Computed values

Ag2S in P1, no spin by r²SCAN+rVV10 → computed minimum vertical gap between the valence and conduction bands 1.42 eV [lab value: Ag2S (P21/c): band gap 1.03 eV]
orthorhombic Mn5CP2 in Pmna, No. 53 by r²SCAN+rVV10 → density ρ 5.62 g cm⁻³, formation energy ΔEcp relative to the most competing phases 172 meV/atom, cohesive energy of the solid 4.30 eV atom⁻¹, N(EF) 0.28 per eV per atom